Q: What does HISS give for orthorhombic B2 Cr1 Mo2 Ni1 (#30) (remark: doubtful: it includes the strain energy of another functional's geometry)?
A: The mixing energy relative to CrMoB and NiMoB in the P4/nbm structure is 17.13 meV/atom.